First-principles data

Formula, Symmetry, System, Functional, Remark, Result, observed
tantalum digermanide (TaGe2), P6_222, "(0001) face, 17.9 Å thick", GGA-PBEsol, -, workfunction 4.44 eV, -
rock-salt silver bromide (001) surface, -, 5.8 Å thick, HSE06@PBE, -, theoretical min. direct gap 3.388 eV, "bulk AgBr (phase not stated): smallest direct gap 4.44 eV (4.2 K, exciton peak plus binding energy, optical absorption)"
bismuth telluride (Bi2Te3), R-3m, "ultrathin sheet, 2 monolayers", HSE06@PBE, -, CBM depth below vacuum 4.25 eV, Bi2Te3 (R-3m): electron affinity 5.2 eV
Si2GeN4, P21/m, -, GGA-PBEsol, -, V/N 11.1 Å³ per atom, -
ZnMgO2 (010) surface, Cm, 4.9 Å thick, LDA, -, specific surface energy 1.48 J/m², -
Ca3BN3, P4/mmm, "(110) surface, 5.1 Å film", LDA, -, theoretical min. direct gap 0.892 eV, -
VPBr, P3m1, "sheet, 1 layer", PBE+D3(BJ), -, formation energy from the elements -0.30 eV/atom, -
CrAgTe2, R3m, -, HSE, -, net magnetic moment μ 0.75 μB/atom, -
Cd3SeS2, Imm2, "(100) surface, 10.4 Å film", r2SCAN+D3(BJ), -, CBM depth below vacuum 4.24 eV, -
hexagonal close-packed titanium (0001) surface, -, 18.6 Å thick, r²SCAN, -, electronic DOS in a window of about ±0.2 eV centered on the Fermi energy 1.252 states/eV per atom, -
SnGe2Si3C6, P-62m, -, r2SCAN+rVV10, -, formation energy from the elements 0.66 eV/atom, -
Hf2ZrBa3O9, P4/mmm, "Fe substitutional on Hf, 1 out of 4", GGA-PBEsol, doubtful, substitution energy 7.66 eV, -
HfTiN, Cmmm, "Na substituting for Hf, 1 in 8", GGA-PBEsol, -, substitution energy 3.39 eV, -
Ga3Na2, I4/mmm, -, LDA, -, V/N 21.8 Å³ per atom, -
Si2Ge2H, -, "ultrathin sheet, bromine replacing the outermost hydrogen", HSE06@PBE, -, theoretical E_gap 0.88 eV, -
RuWO4, Cmmm, -, GGA-PBEsol, -, electronic DOS in a window of about ±0.2 eV centered on the Fermi energy 0.455 states/eV per atom; Voigt–Reuss–Hill shear modulus 115.8 GPa; VRH-averaged elastic modulus E 305.5 GPa, -
GeHf3O8, P-4m2, "neutral Hf vacancy (site 2 of 2), pure-element reservoirs, 24-atom supercell", GGA-PBEsol, doubtful, E_form 16.39 eV, -
Al7SnTe2Se2S4, P3m1, close pair, PBE+D3(BJ), -, lattice parameter a 7.545 Å; c-axis length 16.36 Å; minimum Sn–Sn separation 3.035 Å, -
Sn2Pb4S4TeSe, Amm2, -, PBEsol0, -, theoretical E_gap 1.88 eV, -
Heusler AlRu2Nb, -, "neutral Nb vacancy, pure-element reservoirs, 32-atom supercell", r2SCAN+rVV10, doubtful: it includes the strain energy of another functional's geometry, E_form 5.34 eV, -
Na2KBN2, I4/mmm, "Pb substitutional on Na, 1 out of 10", r²SCAN, -, "lattice parameter a 4.337 Å; c-axis length 10.07 Å; ⟨dNN⟩ (dopant site, 4-fold coordination) 2.706 Å; change in average atomic volume 4.360 %", -
palladium thiophosphate (Pd3P2S8), P-3m1, "ultrathin sheet, 3 monolayers", PBE+D3(BJ), -, cleavage energy Ecl 0.45 J/m², -
brucite MgH2O2, P-3m1, "ultrathin sheet, 5 monolayers", r2SCAN+D4, -, CBM depth below vacuum 0.60 eV, -
Sb4Se3Te3, P1, "neutral Se-on-Te antisite (site 3 of 3), 30 atoms per supercell", GGA-PBE, -, theoretical HOMO-LUMO gap 0.179 eV, -